Simulation summary

tetragonal GaGe2Bi (space group I-42d) / PBEsol / average DOS within approximately ±0.4 eV of the Fermi level 0.159 states/eV per atom
monoclinic CdZn5S5Se (space group Cm) / HSE06 / calculated largest energy gap near the Fermi level 2.458 eV / calculated E_LUMO − E_HOMO 2.458 eV
hexagonal La3CuSiS7 (space group P63), Bi_{S} center (site 2 of 3), 1 out of 14 / r2SCAN+D3(BJ)-ATM (remark: doubtful: it includes the strain energy of another functional's geometry) / ΔE_sub 4.54 eV
D019 Ni3In / GAM / average DOS within approximately ±0.4 eV of the Fermi level 1.179 states/eV per atom / spin polarization near the Fermi level -31.24 % / largest on-site spin moment 0.197 μB